DFT results

We ran r2SCAN on MgSc2S4 (magnesium scandium sulfide) (Cmcm) and found that its D_calc is 2.93 g/cm3, its decomposition energy (negative if stable) is 86 meV atom⁻¹ and its E_coh is 5.06 eV atom⁻¹. We ran r2SCAN on La3Hf4N3 (lanthanum hafnium nitride) (R3) and found that its V/N is 19.6 Å3/atom. We ran r2SCAN+rVV10 on LaGeP2 (P1) and found that its D_calc is 4.99 g/cm3, its decomposition energy (negative if stable) is 163 meV atom⁻¹ and its E_coh is 4.65 eV atom⁻¹. When Sc3O5 (scandium oxide) (P1) is calculated with r2SCAN, the computed energy gap is 0.58 eV. When Cu3P2 (copper phosphide) (Cmcm) is calculated with the learned potential PET-MAD, at its own relaxed structure and not DFT's, the equilibrium volume predicted by a machine-learned interatomic potential is 13.84 Å3/atom, the MLIP formation energy (MLIP-relaxed structures) is -0.048 eV atom⁻¹ and the machine-learned force field energy above the hull of competing phases at MLFF-optimised geometries is 65 meV atom⁻¹. We ran r2SCAN on LaPd6Si3 (lanthanum palladium silicide) (P-6m2) and found that its net spin moment is 0.00 μB per atom. We ran r2SCAN on LiBa2Al(BF4)2F6 (R3) and found that its V/N is 13.2 Å3/atom. When TiNbSn2 intermetallic (Pm) is calculated with r2SCAN, the formation energy per atom is -0.24 eV atom⁻¹.